Calculated properties

Tb₂FeC₄ (space group Ibam, no. 72); r2SCAN+rVV10 (remark: 4f moments left out); magnetic moment per atom 0.0 Bohr magnetons per atom
Ti₃Ga₂N (space group P4₁32, no. 213), Sᵢ; r2SCAN (remark: with one N atom pushed out of its site, with the framework broken); interstitial sulfur binding energy -1.17 eV
Hf₅TaC₄ (space group C2/m, no. 12); r2SCAN; elongation of the equilibrium crystal shape 1.07; flatness of the Wulff polyhedron 1.08; Wulff area ratio A_{hkl}/A_total for the dominant form 55 %; mean surface energy of the equilibrium morphology 1.851 J/m²; formation energy at a particle size of 5 nm -0.577 eV per atom; sphericity of the Wulff shape 0.84
HfNi₁₅Ge₄ (space group P4/mmm, no. 123); r2SCAN; elastic shear modulus 96 GPa; Young's modulus E 249 GPa
BaCaTe₄ (space group P4/nbm, no. 125); r2SCAN+rVV10; mass density 5.50 g/cm3; formation energy ΔE_cp relative to the most competing phases 34 meV atom⁻¹; cohesive energy 3.74 eV per atom
SrTiO₃ (space group P6₃/mmc, no. 194); r2SCAN; mass density 4.94 g/cm3; formation energy ΔE_cp relative to the most competing phases 46 meV atom⁻¹; cohesive energy 6.40 eV per atom [measured: SrTiO3 (Pm-3m): density = 5.12 g/cm³ (293 K)]
ZrGe₂O₆ (space group C2/c, no. 15); r2SCAN; mean atomic volume 14 Å³/atom
Hg₈Cd₇RhTe₈Se₈ (space group P1, no. 1); r2SCAN+rVV10; largest site-resolved magnetic moment 1.55 μB; magnetisation μ_0M 0.00 T; energy advantage of parallel spin alignment over the best alternative arrangement -19 meV per magnetic atom
HfIn (space group P4/mmm, no. 123); r2SCAN+rVV10; mass density 11.56 g/cm3; formation energy ΔE_cp relative to the most competing phases -19 meV atom⁻¹; cohesive energy 4.95 eV per atom; DOS at the Fermi level 0.53 per eV per atom
Ti₃Si₂(001) (space group P4/mbm, no. 127), slab: large; BEEF-vdW, on RPBE's structures; E_ads(H) from BEEF-vdW -1.04 eV; E_ads(S) from BEEF-vdW -4.65 eV; BEEF-vdW adsorption energy of H relative to that of S 3.60 eV
Ba₈Sr₂₃VO₃₂ (space group P4/mmm, no. 123); r2SCAN (remark: the magnetic order is undecided); largest site-resolved magnetic moment 2.38 μB; magnetisation μ_0M 0.03 T; energy advantage of parallel spin alignment over the best alternative arrangement 0.0 meV per magnetic atom
K2PdO2 (space group Immm); HSE06; computed lowest direct bandgap 3.52 eV
Mo4N3 (space group C2/m), (201) surface; r2SCAN; work function Φ 4.2 eV
Si; r2SCAN; mass density 2.31 g/cm3; formation energy ΔE_cp relative to the most competing phases 0 meV atom⁻¹; cohesive energy 4.67 eV per atom [measured: density = 2.33 g/cm³ (diamond type), cohesive energy = 455.6 kJ/mol (298 K)]
Y₃HgTe₂(011̄2) (space group P3̄m1, no. 164), slab: large; r2SCAN; E_ad of H using r²SCAN -0.48 eV
Y₂Cd (space group I4/mmm, no. 139); r2SCAN+rVV10; mean atomic volume 28 Å³/atom